DFT results

When orthorhombic PtTiZr4 [Amm2, no. 38] is calculated with PBEsol, the density of states within about 0.4 eV of the Fermi level is 1.200 states/eV per atom and the energy of mixing from Ti5Pt and Zr5Pt in the Cmmm structure is 19.68 meV/atom.